Compound, Symmetry, Case, Functional, Result
CaAuF5, No. 2, (001)-plane biaxial strain: +1%, DFT-PBEsol, "lowest optical-branch frequency at the BZ center (negative for an imaginary mode) 66.26 cm-1; relative permittivity εr (electronic contribution, averaged over directions) 2.306; static refractive index n(0) averaged over directions 1.519"
Cs2SrF4, I4/mmm, +0.5% biaxial strain in the (001) plane, DFT-HSE06, lowest optical-branch frequency at the BZ center (negative for an imaginary mode) 22.79 cm-1
Au2MgSiTe4, I-4, -, DFT-PBEsol, lowest optical-branch frequency at the BZ center (negative for an imaginary mode) 16.77 cm-1
Zn2GaAl2, No. 139, -, DFT-HSE06, lowest optical-branch frequency at the BZ center (negative for an imaginary mode) 37.22 cm-1